Crystal	Space group	Case	Method	Remark	Result
CH2CO* dissociation to CH2C* + O* at the (111) surface of copper	-	-	optB88-vdW//rev-vdW-DF2	the same calculation in rev-vdW-DF2 missed its lab check	reaction barrier measured from the adsorbed reactant 1.33 eV; transition-state level on the energy profile, with the gas-phase reactant as zero 0.91 eV
wurtzite ZnO	P63mc	Cu on Zn's site next to interstitial H, charge +1, spin 1/2, about Cs symmetry, nucleus: O with 1 Cu at 1.90 Å and 3 Zn at 2.02 Å, 1.9 Å from the atom with the most spin	PBEsol on HSE06 geometries	-	Fermi contact hyperfine coupling a_iso of ¹⁷O -34.2 MHz; ¹⁷O axial hyperfine parameter b with A∥ = a + 2b -22.9 MHz; C_Q(¹⁷O) -3.33 MHz; integrated spin magnetization in the atom's Voronoi volume 0.141 electrons